rhombohedral lithium neptunium oxide LiNpO4 (R-3m, #166) by r2SCAN => mass density 7.25 g/cm3, atomisation energy per atom 5.35 eV/atom